Zr2CrIn [P4/mmm, No. 123] by r2SCAN meta-GGA → minimum Zr–Cr interatomic distance 2.83 angstrom, minimum Zr–In interatomic distance 3.09 angstrom
MgZr(SO4)3 [R3c] by r2SCAN meta-GGA → minimum S–O interatomic distance 1.44 angstrom, minimum Mg–O interatomic distance 2.04 angstrom, minimum Zr–O interatomic distance 2.06 angstrom
Tl2BaMoCl8 [P2/m, No. 10] by r²SCAN+U+rVV10 → minimum Mo–Cl interatomic distance 2.34 angstrom, minimum Tl–Cl interatomic distance 3.01 angstrom, minimum Ba–Cl interatomic distance 3.09 angstrom
Ca3Cu2V3O12 [Fddd, No. 70] by r²SCAN+U → minimum V–O interatomic distance 1.71 angstrom, minimum Cu–O interatomic distance 2.04 angstrom, minimum Ca–O interatomic distance 2.40 angstrom
C14H9F5N2O2 [P21, No. 4] by r²SCAN+rVV10 → minimum H–N interatomic distance 1.01 angstrom, minimum C–H interatomic distance 1.08 angstrom, minimum C–O interatomic distance 1.24 angstrom, minimum C–F interatomic distance 1.33 angstrom, minimum C–C interatomic distance 1.38 angstrom
Ca2MgIn8 [P4/mmm, No. 123] by r2SCAN meta-GGA → minimum Mg–In interatomic distance 2.94 angstrom, minimum In–In interatomic distance 3.22 angstrom, minimum Ca–In interatomic distance 3.27 angstrom
Fe3PdP4 [Pm, No. 6] by r2SCAN meta-GGA → minimum Fe–P interatomic distance 2.14 angstrom, minimum Pd–P interatomic distance 2.31 angstrom
Y4ScZn5 [P4/mmm, No. 123] by r2SCAN meta-GGA → minimum Sc–Zn interatomic distance 2.90 angstrom, minimum Y–Zn interatomic distance 3.07 angstrom
Ba3Pt4Bi4 [Immm] by r²SCAN+rVV10 → minimum Pt–Pt interatomic distance 2.67 angstrom, minimum Pt–Bi interatomic distance 2.72 angstrom, minimum Ba–Pt interatomic distance 3.49 angstrom, minimum Ba–Bi interatomic distance 3.56 angstrom
β-AgCuPO4 by r²SCAN+U → minimum P–O interatomic distance 1.53 angstrom, minimum Cu–O interatomic distance 1.92 angstrom, minimum Ag–O interatomic distance 2.33 angstrom
LiAuF4 [C2/c, No. 15] by r2SCAN meta-GGA → minimum Au–F interatomic distance 1.93 angstrom, minimum Li–F interatomic distance 1.95 angstrom
KLi4Ag3Cl12 [Im-3, No. 204] by r2SCAN meta-GGA → minimum Ag–Cl interatomic distance 2.42 angstrom, minimum Li–Cl interatomic distance 2.55 angstrom, minimum K–Cl interatomic distance 3.42 angstrom